DFT results

amorphous In-Ga-Zn-O (In:Ga:Zn = 3:2:1), O atom (bonded to 2 In and 1 Ga at 1.80 to 2.26 Å), defect-free, melt-quenched sample 6
functional: DFT (r2SCAN)
remark: such values missed their lab check; a learned potential made the glass
quadrupole coupling C_Q of ¹⁷O: 5.33 MHz
field-gradient asymmetry η: 0.58

amorphous In-Ga-Zn-O (In:Ga:Zn = 1:2:1), O atom (bonded to 2 In, 1 Ga and 1 Zn at 1.97 to 2.17 Å), defect-free, melt-quenched sample 8
functional: HSE06 on r²SCAN geometries
remark: such values missed their lab check; a learned potential made the glass
quadrupole coupling C_Q of ¹⁷O: 2.48 MHz

amorphous indium gallium oxide with an atomic In:Ga ratio of 1:5, O atom (bonded to 3 Ga; 3.22 Å from the defect) at an O vacancy holding one H (charge +1; as H on metal; the missing O was bonded to 3 Ga; nearest metals Ga at 1.8 Å, Ga at 2.0 Å, Ga at 2.1 Å, Ga at 3.1 Å and Ga at 3.6 Å)
functional: HSE06 on r²SCAN geometries
remark: such values missed their lab check; a learned potential made the glass
quadrupole coupling C_Q of ¹⁷O: 6.17 MHz

amorphous In-Ga-Zn oxide (In:Ga:Zn = 1:1:2), O atom (bonded to 1 Ga and 2 Zn; 2.70 Å from the defect) at an O vacancy (charge 0; the missing O was bonded to 2 Ga and 1 Zn; nearest metals Ga at 1.5 Å, Ga at 1.7 Å, Zn at 2.0 Å, Zn at 3.5 Å and Ga at 3.6 Å)
functional: HSE06 on r²SCAN geometries
remark: such values missed their lab check; a learned potential made the glass; the sign means little, as η is near 1
quadrupole coupling C_Q of ¹⁷O: 3.77 MHz

amorphous In-Ga-Zn oxide (In:Ga:Zn = 3:1:1), O atom (bonded to 3 In; 3.46 Å from the defect) at an O vacancy (charge +2; the missing O was bonded to 3 In and 1 Zn; nearest metals In at 2.5 Å, In at 2.6 Å, Zn at 2.7 Å, In at 2.9 Å and In at 3.4 Å)
functional: HSE06 on r²SCAN geometries
remark: such values missed their lab check; a learned potential made the glass
quadrupole coupling C_Q of ¹⁷O: 6.55 MHz

amorphous In-Ga oxide (In:Ga = 2:1), O atom (bonded to 2 In and 1 Ga at 1.88 to 2.15 Å), defect-free, quenched sample 6
functional: DFT (r2SCAN)
remark: such values missed their lab check; a learned potential made the glass
quadrupole coupling C_Q of ¹⁷O: 3.26 MHz
field-gradient asymmetry η: 0.28

amorphous indium zinc oxide with an atomic In:Zn ratio of 1:1, O atom (bonded to 3 In; 2.56 Å from the defect) at interstitial H (charge -1; as a hydroxyl; nearest metals Zn at 2.5 Å, In at 2.6 Å, In at 2.8 Å, Zn at 2.8 Å and In at 3.5 Å)
functional: DFT (r2SCAN)
remark: such values missed their lab check; a learned potential made the glass; it may ionize in a larger cell; metals trap two of the electrons, and in HSE06 such forms are almost never as stable as charge +1; includes a lasting rearrangement of the glass
quadrupole coupling C_Q of ¹⁷O: 5.96 MHz
field-gradient asymmetry η: 0.16

amorphous In-Ga-Zn oxide (In:Ga:Zn = 1:4:1), O atom (bonded to 2 In and 1 Ga; 2.77 Å from the defect) at interstitial H (charge -1; as H on metal; nearest metals Ga at 1.8 Å, In at 1.9 Å, Ga at 2.2 Å, Ga at 3.2 Å and Ga at 3.3 Å)
functional: LAK on r²SCAN geometries
remark: such values missed their lab check; a learned potential made the glass; usually not the lowest form at this charge; includes a lasting rearrangement of the glass
quadrupole coupling C_Q of ¹⁷O: 4.95 MHz

amorphous In-Ga-Zn-O (In:Ga:Zn = 4:2:3), O atom (bonded to 2 In and 2 Zn; 2.49 Å from the defect) at an O vacancy with one H 3.5 Å away (charge -1; as H on metal; the missing O was bonded to 3 In and 1 Zn; the metals nearest to the vacant site are In at 1.9 Å, In at 2.2 Å, In at 2.2 Å, In at 2.4 Å and Zn at 2.9 Å)
functional: LAK on r²SCAN geometries
remark: such values missed their lab check; a learned potential made the glass; it may ionize in a larger cell; metals trap two of the electrons, and in HSE06 such forms are almost never as stable as charge +1; the sign means little, as η is near 1
quadrupole coupling C_Q of ¹⁷O: 2.71 MHz

amorphous Ga2O3, O atom (bonded to 3 Ga at 1.88 to 1.96 Å), defect-free, melt-quenched sample 7
functional: DFT (r2SCAN)
remark: such values missed their lab check; a learned potential made the glass
quadrupole coupling C_Q of ¹⁷O: 4.43 MHz
field-gradient asymmetry η: 0.86

amorphous In-Ga-Zn-O (In:Ga:Zn = 2:3:1), O atom (neighbours Ga at 1.82 Å (which has 4 O), In at 2.05 Å (5 O), In at 2.15 Å (6 O); 1.91 Å from the defect) at an O vacancy (charge +2; the missing O was bonded to 2 In, 1 Ga and 1 Zn; nearest metals In at 2.3 Å, In at 2.6 Å, Zn at 2.7 Å, Ga at 2.7 Å and In at 3.4 Å)
functional: DFT (r2SCAN)
remark: such values missed their lab check; a learned potential made the glass
quadrupole coupling C_Q of ¹⁷O: 5.78 MHz
field-gradient asymmetry η: 0.33

amorphous In-Ga-Zn oxide (In:Ga:Zn = 2:1:3), O atom (neighbours Zn at 1.83 Å (which has 3 O), Zn at 1.96 Å (4 O), Zn at 2.02 Å (4 O), In at 2.40 Å (6 O); 2.82 Å from the defect) at an O vacancy (charge +2; the missing O was bonded to 1 Ga and 3 Zn; nearest metals Zn at 2.2 Å, Ga at 2.2 Å, Zn at 2.2 Å, Zn at 2.6 Å and Ga at 3.2 Å)
functional: LAK on r²SCAN geometries
remark: such values missed their lab check; a learned potential made the glass; includes a lasting rearrangement of the glass
quadrupole coupling C_Q of ¹⁷O: 1.67 MHz
field-gradient asymmetry η: 0.19

amorphous In-Ga-Zn-O (In:Ga:Zn = 2:1:2), O atom (bonded to 2 In and 1 Zn; 3.43 Å from the defect) at an O vacancy with one H 3.5 Å away (charge -1; as H on metal; the missing O was bonded to 2 In and 1 Zn; the metals nearest to the vacant site are In at 1.6 Å, Zn at 1.7 Å, Zn at 1.8 Å, In at 3.6 Å and Zn at 4.0 Å)
functional: DFT (r2SCAN)
remark: such values missed their lab check; a learned potential made the glass; metals trap two of the electrons, and in HSE06 such forms are almost never as stable as charge +1; the sign means little, as η is near 1
quadrupole coupling C_Q of ¹⁷O: -5.29 MHz
field-gradient asymmetry η: 0.95

amorphous InGaZnO4 of low density (5.24 g/cm³), O atom (bonded to 1 In and 2 Ga; 3.37 Å from the defect) at interstitial H (charge +1; as a hydroxyl; nearest metals Ga at 2.4 Å, Ga at 2.6 Å, In at 2.8 Å, In at 3.1 Å and Zn at 3.3 Å)
functional: LAK on r²SCAN geometries
remark: such values missed their lab check; a learned potential made the glass; includes a lasting rearrangement of the glass
quadrupole coupling C_Q of ¹⁷O: 5.32 MHz

amorphous indium zinc oxide with an atomic In:Zn ratio of 5:1, O atom (bonded to 2 In and 1 Zn; 2.66 Å from the defect) at interstitial H (charge -1; as H on metal; nearest metals In at 1.8 Å, In at 1.9 Å, Zn at 2.2 Å, Zn at 3.5 Å and In at 3.5 Å)
functional: DFT (r2SCAN)
remark: such values missed their lab check; a learned potential made the glass; usually not the lowest form at this charge
quadrupole coupling C_Q of ¹⁷O: 2.80 MHz
field-gradient asymmetry η: 0.54

amorphous indium gallium oxide with an atomic In:Ga ratio of 1:1, O atom (bonded to 1 In and 3 Ga; 3.67 Å from the defect) at interstitial H (charge -1; as a hydroxyl; nearest metals Ga at 2.5 Å, In at 2.5 Å, In at 2.7 Å, In at 2.7 Å and In at 2.8 Å)
functional: DFT (r2SCAN)
remark: such values missed their lab check; a learned potential made the glass; it may ionize in a larger cell; metals trap two of the electrons, and in HSE06 such forms are almost never as stable as charge +1; includes a lasting rearrangement of the glass
quadrupole coupling C_Q of ¹⁷O: 3.74 MHz
field-gradient asymmetry η: 0.12

amorphous In-Ga oxide (In:Ga = 1:2), O atom (bonded to 3 Ga at 1.87 to 2.15 Å), defect-free, quenched sample 7
functional: HSE06 on r²SCAN geometries
remark: such values missed their lab check; a learned potential made the glass
quadrupole coupling C_Q of ¹⁷O: 4.55 MHz

amorphous In-Ga-Zn oxide (In:Ga:Zn = 1:3:2), O atom (bonded to 1 Ga and 2 Zn; 3.07 Å from the defect) at interstitial H (charge +1; as a hydroxyl; nearest metals Ga at 2.3 Å, Zn at 2.4 Å, Zn at 2.4 Å, Ga at 2.7 Å and Zn at 2.7 Å)
functional: DFT (r2SCAN)
remark: such values missed their lab check; a learned potential made the glass; the sign means little, as η is near 1
quadrupole coupling C_Q of ¹⁷O: 3.08 MHz
field-gradient asymmetry η: 0.97

amorphous In2O3, O atom (bonded to 4 In; 3.61 Å from the defect) at interstitial H (charge +1; as a hydroxyl; nearest metals In at 2.4 Å, In at 2.4 Å, In at 2.5 Å, In at 2.7 Å and In at 3.5 Å)
functional: DFT (r2SCAN)
remark: such values missed their lab check; a learned potential made the glass; the structure isn't a minimum in HSE06
quadrupole coupling C_Q of ¹⁷O: -1.35 MHz
field-gradient asymmetry η: 0.24

amorphous Ga-Zn oxide (Ga:Zn = 5:1), O atom (bonded to 3 Ga; 2.63 Å from the defect) at interstitial H (charge -1; as H on metal; nearest metals Ga at 1.6 Å, Ga at 2.3 Å, Ga at 2.6 Å, Ga at 3.0 Å and Ga at 3.2 Å)
functional: LAK on r²SCAN geometries
remark: such values missed their lab check; a learned potential made the glass; usually not the lowest form at this charge
quadrupole coupling C_Q of ¹⁷O: 5.81 MHz

amorphous In-Ga-Zn-O (In:Ga:Zn = 4:1:1), O atom (bonded to 2 In and 1 Ga; to 3 In and 1 Ga without the defect; 2.90 Å from the defect) at an O vacancy holding one H (charge +1; as H on metal; the missing O was bonded to 3 In; nearest metals In at 2.1 Å, In at 2.2 Å, In at 2.2 Å, In at 3.0 Å and In at 3.5 Å)
functional: HSE06 on r²SCAN geometries
remark: such values missed their lab check; a learned potential made the glass; the sign means little, as η is near 1
quadrupole coupling C_Q of ¹⁷O: 3.47 MHz

amorphous In-Ga-Zn-O (In:Ga:Zn = 5:1:6), O atom (bonded to 2 In and 2 Zn; 3.11 Å from the defect) at an O vacancy holding one H (charge +1; as H on metal; the missing O was bonded to 1 In and 2 Zn; nearest metals Zn at 1.9 Å, Zn at 2.0 Å, In at 2.3 Å, Zn at 2.8 Å and Zn at 3.1 Å)
functional: DFT (r2SCAN)
remark: such values missed their lab check; a learned potential made the glass; includes a lasting rearrangement of the glass
quadrupole coupling C_Q of ¹⁷O: 2.02 MHz
field-gradient asymmetry η: 0.86

amorphous indium zinc oxide with an atomic In:Zn ratio of 1:3, O atom (neighbours Zn at 2.00 Å (which has 4 O), Zn at 2.00 Å (4 O), Zn at 2.09 Å (4 O), In at 2.16 Å (5 O); 3.21 Å from the defect) at an O vacancy (charge 0; the missing O was bonded to 2 In and 2 Zn; nearest metals In at 1.5 Å, In at 2.0 Å, Zn at 2.5 Å, Zn at 2.9 Å and Zn at 3.0 Å)
functional: DFT (r2SCAN)
remark: such values missed their lab check; a learned potential made the glass; includes a lasting rearrangement of the glass
quadrupole coupling C_Q of ¹⁷O: 2.65 MHz
field-gradient asymmetry η: 0.09

amorphous gallium zinc oxide with an atomic Ga:Zn ratio of 1:1, O atom (bonded to 3 Zn; 3.55 Å from the defect) at interstitial H (charge -1; as a hydroxyl; nearest metals Zn at 2.4 Å, Zn at 2.4 Å, Zn at 2.6 Å, Zn at 2.7 Å and Zn at 3.2 Å)
functional: LAK on r²SCAN geometries
remark: such values missed their lab check; a learned potential made the glass; metals trap two of the electrons; includes a lasting rearrangement of the glass
quadrupole coupling C_Q of ¹⁷O: 4.45 MHz